HSE06@PBE gives BiTlS2 (R-3m) a calculated band gap of 0.9 eV. In experiments on it, the band gap is 0.4 eV. revPBE gives CuRh2O4 (Fd-3m) (+0.5% biaxial strain in the (001) plane) a calculated band gap of 0.0 eV.